Computed values

Ru (P63/mmc), F trapped at a vacancy, vacancies in equilibrium, under 1 bar each of HF and H2, if no compound forms
functional: r²SCAN+rVV10 on rescaled r²SCAN geometries
remark: not checked against measurements
log₁₀ ceq (dissolved F atoms per host atom, T = 100 °C): -64.5
log₁₀ ceq (dissolved F atoms per host atom, T = 400 °C): -37.5
log₁₀ ceq (dissolved F atoms per host atom, T = 800 °C): -25.0